Computed values

* Pt3S2Se2Te2 in Cm, (010) surface, 7.7 Å film: SG4 (remark: doubtful: it includes the strain energy of another functional's geometry) γ_surf 0.96 J/m^2